Computed values

When Zr4ON4 in No. 87 is calculated with DFT (r2SCAN), the smallest principal value of ħω_p is 3.28 eV, the flat-surface absorptance averaged over the solar spectrum is 52 %, the localised surface plasmon Q factor (−ε1/ε2) for 633 nm light is 0.37 and the reflectance (633 nm) is 56 %. When Mg2SbN3 in C2/c is calculated with DFT (r2SCAN), the total magnetic moment per atom is 0.0 μ_B/atom. We ran r2SCAN+rVV10 on PbGe5Te6 in No. 156 and found that its E_exf per unit area is 50.7 meV/Å². When BaSrCu4As4 in P4mm is calculated with DFT (r2SCAN), the total magnetic moment per atom is 0.0 μ_B/atom. When AgCa2YS4 in Cmmm is calculated with DFT (r2SCAN) (remark: without LO-TO splitting), the maximum zone-center phonon frequency (no LO-TO splitting) is 278 cm^-1. We ran r2SCAN+rVV10 on LiAgBeF4 in No. 82 and found that its cell volume per atom is 12 Å³/atom. We ran r2SCAN+rVV10 on TiOBr2 in No. 44 and found that its mass density is 4.24 g/cc, its E_compound − E_competing phases is 98 meV/atom and its E_coh is 4.69 eV per atom. Experimentally, TiOBr2 (phase not stated) has a density of 3.42 g/cm³ (293 K). We ran hybrid DFT (HSE06) on RbNaSiO3 in No. 4 and found that its calculated band-gap energy is 5.7 eV.